Computed values

We ran DD-r2SCAN on Zr on Si's site next to a vacancy of O in alpha-quartz SiO2 [P3221] (net spin 0 μB at charge +2 and 1 μB at charge +1, in a metastable form at charge +2) (remark: one charge is never the lowest (negative U); one vibration describes it poorly; such barriers missed their lab check, and real ones can be far lower) and found that its ΔE$_{b}$ for hole capture, q = +1 (classical, from potential energy curves along the configuration coordinate) is 0.17 eV.

We ran r2SCAN molecular dynamics on one impact of a neutral 15 eV Ar atom on (2×1) O overlayer of 0.5 ML coverage on Mo(110), O in threefold hollows (incidence along the normal, b = 1.77 Å to O at height 1.1 Å above the top and b = 1.78 Å to O at height 1.1 Å above the top, aimed 0.1 Å from the highest Mo atom, slab at 0 K, depths referenced to the host's highest atom, positive below, negative above) (remark: one trajectory, not a mean) and found that its projectile nearest-neighbour distance after 64.5 fs is 2.90 Å, its projectile nearest-neighbour distance after 77.2 fs is 3.04 Å, its projectile nearest-neighbour distance after 89.8 fs is 3.05 Å, its projectile nearest-neighbour distance after 115 fs is 3.41 Å and its projectile nearest-neighbour distance after 127.5 fs is 3.78 Å.

We ran HSE06 on an N vacancy complexed with added fluorine near the interface of a Si$_{2}$N$_{2}$O film with its Si(001) substrate (0.2 Å from interface 1 on the Si side) (remark: one site in one model) and found that its net spin polarization N↑ − N↓ in charge state +2 is 0.00 Bohr magnetons, its length of the shortest bond formed by the F atom, with Si, charge state +2 is 1.649 Å and its q$_{IAO}$(F), charge state +2 is -0.50 e.

We ran HSE06 on an iron dopant on a tin site in rutile O$_{2}$Sn (lowest formation energy configuration for each q) (remark: the supercell may bias an open shell's anisotropy; not checked against measurements) and found that its formation energy shift per percent of tensile biaxial (001) strain, q = -1, at E$_{F}$ = E$_{V}$ is 11 meV/% and its strain derivative of the defect formation energy under uniaxial tension along [100], charge state -1, Fermi level at the VBM is 2 meV/%.

When a surface Ga atom (bonded to 4 O; 0.5 Å below the adsorbate-free surface's top heavy atom) beside reacted BCl3 (split into BCl2 (on Ga and O) and Cl (on Ga)) on bare (010)-oriented β-Ga$_{2}$O$_{3}$ surface (areal coverage of 0.73 per square nanometer) is calculated with r2SCAN ΔSCF on r2SCAN+rVV10 geometries (remark: its lab check passed, but had no case like this; the surface is metastable, as it has a lower form; its calibration, in a metal, may not carry over; other products may be lower), the binding energy E$_{b}$ of the gallium 2p3/2 level with respect to the vacuum level of the surface without adsorbates (calibrated to one measured line) is 1123.99 eV.

We ran RPBE on r2SCAN geometries on Si-for-Nb substitution in amorphous Ni$_{60}$Nb$_{40}$ (averaged over the different sites) (remark: not checked against measurements; a learned potential made the glass; only 1 site gave a value; sites were chosen for an easy hop of the host's atom) and found that its migration barrier into a neighboring Nb vacancy is 0.18 eV.

When a vacancy–hydrogen defect pair (Vac$_{N}$–H$_{i}$) in BN [F$\bar{4}$3m] (charge +1, spin 1/2, about C3v symmetry, nucleus: B with 3 N at 1.49 to 1.51 Å, 1.98 Å from the atom with the most spin, mean of 3 alike) is calculated with HSE06 (remark: in a test radical the isotropic part was over 25% off the all-electron value), the isotropic ¹¹B hyperfine coupling constant is 43.9 MHz and the ¹¹B anisotropic hyperfine constant b (A∥ = a + 2b) is 12.1 MHz.

We ran optB88-vdW//rev-vdW-DF2 on the reaction Hf(CH3O)(MeCp)2* → Hf(MeCp)2* + CH3O* on Si-terminated HfSi(210) (axes b < c < a) (remark: the same calculation in rev-vdW-DF2 missed its lab check) and found that its activation energy (E$_{a}$) relative to the adsorbed reactant state is 1.32 eV.

We ran PBE0-D3(BJ)/SMD//B3LYP-D4 on the aqueous cleavage of the Si-O bond of Si(OH)2F-OSi(OH)3 (a cluster model of SiO2) by HF (1 further explicit water, etchant at 1 mol/L, associative path) (remark: this method missed its lab check) and found that its ΔG of the reactant complex vs. separated reactants (25 °C) is 16.6 kJ mol⁻¹, its activation free energy ΔG‡ from the isolated reactants to TS1 at 25 °C (H transfer with formation of the Si-F bond) is 46.4 kJ mol⁻¹, its Gibbs energy change from the separated reactants to the first intermediate (adduct) at 25 °C is 35.1 kJ mol⁻¹, its free energy of intermediate 2 (an adduct) with respect to the isolated reactants at 25 °C is 21.6 kJ mol⁻¹, its free energy of the third transition state (2 hydrogen transfers) relative to the isolated reactants at 25 °C is 56.2 kJ mol⁻¹ and its ΔG(INT3, adduct) vs. separated reactants at 25 °C is 37.6 kJ mol⁻¹.

We ran optB88-vdW on rev-vdW-DF2 geometries on an ordered monolayer of the carboxylic acid C12H24O3 (R-COOH → RCOO* + ½ H2, R = 11-hydroxyundecyl) on bare RuAl(110) (3.19 molecules per nm², 2 per cell) (remark: not checked against measurements; r2SCAN+rVV10's magnetism here may be an artefact) and found that its SAM formation energy per molecule vs the unfunctionalized surface and gas-phase precursor (negative if exothermic) is -2.64 eV.

When the band of the antisymmetric N-H stretch of NH2 bonded to two Rh (2 modes per cell) at the reacting site after the step N2H4 → NH2* + NH2* (N2H4 dissociates at its N-N bond) on bare rhodium (111) substrate (computational cell 1.0 nm² in area) is calculated with PBEsol (remark: not checked against measurements; the product may have lower forms), the per-cell infrared absorption intensity for light polarized normal to the surface is 0.0 km/mol.

When an O dangling bond (backed by one Ge) with added H near the interface of GeO2 on Ge(110) (a-GeO$_{2}$ side of interface 1, d = 1.6 Å) is calculated with HSE06 (remark: one site in one model; a nearby site is lower; a lower state of another sort isn't counted; a lower structure may be missing; its rebonding leaves an atom further out short of a bond; not checked against measurements), the binding energy of H relative to an interstitial H 5.6 Å into the amorphous GeO$_{2}$, E$_{F}$ at the conduction-band minimum of Ge (positive = bound) is 1.92 eV.

When an interstitial platinum atom in 4H-CSi (4H polytype, q = -1, S = 1/2, ~C1) is calculated with DD-PBE0 on HSE06 geometries, the total spin population on the C atoms is 0.39 electrons, the total spin population on the Pt atoms is 0.00 electrons and the total spin population on the Si atoms is 0.61 electrons.

When an yttrium–oxygen defect pair (Y$_{Al}$–O$_{i}$) in sapphire (Al$_{2}$O$_{3}$) (charge +1, spin 1/2, about C1 symmetry, nucleus: Y with 10 O at 2.02 to 3.05 Å, part of the defect, 2.45 Å from the atom with the most spin) is calculated with HSE06 (remark: the isotropic part lacks core polarization), the smallest-magnitude principal component of A(⁸⁹Y) is 5.05 MHz, the ⁸⁹Y hyperfine A-tensor eigenvalue of second-largest magnitude is 5.27 MHz and the largest-magnitude principal value of the ⁸⁹Y hyperfine tensor is 5.92 MHz.

We ran binary-encounter-Bethe (BEB) theory on G0W0 levels//ωB97X-D3(BJ) on gaseous RuH2F (name: fluorodihydridoruthenium) (remark: not checked against measurements; a species has a lower, rearranged form) and found that its total electron-impact ionization cross section at 70 eV is 8.25 Å², its total electron-impact ionization cross section at 100 eV is 8.23 Å², its total electron-impact ionization cross section at 200 eV is 6.89 Å², its total electron-impact ionization cross section at 500 eV is 4.25 Å² and its total electron-impact ionization cross section at 1000 eV is 2.63 Å².

We ran r2SCAN+rVV10//rev-vdW-DF2 on cyclo[CH(SiH$_{3}$)CHCHCHCH]* → cyclo[CH(SiH$_{2}$)CHCHCHCH]* + H* on Si/Ti-terminated Ti$_{5}$Si$_{3}$(0001) (remark: the same calculation in rev-vdW-DF2 missed its lab check; run without spin, with rev-vdW-DF2's change with spin added; the program warned about an electronic state; it probably has a faster way to split) and found that its activation energy (E$_{a}$) relative to the adsorbed reactant state is 0.40 eV and its transition-state energy relative to the gas-phase reactant is -2.44 eV.